Task: estimate the HSE06 hybrid DFT result for near-interface P_Si in SiO2/4H-SiC (polar faces) (2.3 Å into the amorphous SiO2 from interface 2, the C face, (000-1), of 4H-SiC against SiO2, at a site bonded to 1 C + 3 O) (remark: one site in one model; shallow levels aren't counted; its depth differs with its charge).
Answer: stable charge across the gap of 4H-SiC 1 e